First-principles data

Crystal	Space group	Method	Remark	Mixing enthalpy with respect to R3 Rb2InBiCl6 and R3 Rb2InBiBr6 [meV per atom]
Rb2InBiBr4Cl2	P1, No. 1	r2SCAN+D4	doubtful: it includes the strain energy of another functional's geometry	0.404
Rb2InBiBr5Cl	P1	SOGGA11-X	doubtful: it includes the strain energy of another functional's geometry	-0.868
Rb2InBiBrCl5	P1, No. 1	HSE06	-	-0.528